First-principles data

Within DFT-PBE, rock-salt LaAs in Fm-3m (-1% biaxial strain in the (110) plane) (remark: doubtful) is found to have a density of states within about 0.2 eV of the Fermi level of 0.095 states/eV per atom.

Within DFT-PBEsol, orthorhombic CoZnSn₈ in C222 is found to have a density of states within about 0.2 eV of the Fermi level of 0.478 states/eV per atom.

Within DFT-PBEsol, orthorhombic CuGaSn₂O₆ in Pmm2 (constrained to the CuInSn₂O₆ lattice) is found to have a density of states within about 0.2 eV of the Fermi level of 0.247 states/eV per atom, a spin polarisation near the Fermi level of -78.27 % and a largest spin moment on one atom of 0.235 μB.

Within PW91, Nb2CSi in Pmmn is found to have a density of states within about 0.2 eV of the Fermi level of 0.553 states/eV per atom.

Within DFT (LDA), ZrTi2CrC4 in C2/m is found to have a density of states within about 0.2 eV of the Fermi level of 0.495 states/eV per atom, a spin polarisation near the Fermi level of 27.04 % and a largest spin moment on one atom of 0.719 μB.

Fe2RhCo in P4/mmm (+2.25% shear strain between [100] and [001]) was studied in DFT-PBEsol, where its density of states within about 0.2 eV of the Fermi level equals 0.814 states/eV per atom, its mean Fermi velocity equals 2.911 10⁵ m/s, its spin polarisation near the Fermi level equals -63.78 %, its largest spin moment on one atom equals 2.904 μB, its energy relative to the unstrained cell equals 2.601 meV/atom and its shear stress equals 3.049 GPa.

trigonal Au₂Cu in P3̄m1 (biaxially strained by -0.75% in the (0001) plane) was studied in DFT-PBEsol, where its density of states within about 0.2 eV of the Fermi level equals 0.295 states/eV per atom and its mean Fermi velocity equals 11.29 10⁵ m/s.

Within DFT-PBEsol, NiPdGe2 in Pmn21 is found to have a density of states within about 0.2 eV of the Fermi level of 0.273 states/eV per atom.

hexagonal ThZn₂ in P6/mmm (constrained to the ThNi₂ lattice) was studied in rVV10, where its density of states within about 0.2 eV of the Fermi level equals 1.074 states/eV per atom.

Within revPBE, monoclinic CoNiGeSi in P2₁/m is found to have a density of states within about 0.2 eV of the Fermi level of 0.415 states/eV per atom.

Within rev-vdW-DF2, monoclinic Re₂N₃F₃ in C2 (+0.75% [001] uniaxial strain) (remark: doubtful) is found to have a density of states within about 0.2 eV of the Fermi level of 0.125 states/eV per atom.

Within DFT (LDA), tetragonal ZnSiSb₂ in P4/mmm is found to have a density of states within about 0.2 eV of the Fermi level of 0.458 states/eV per atom.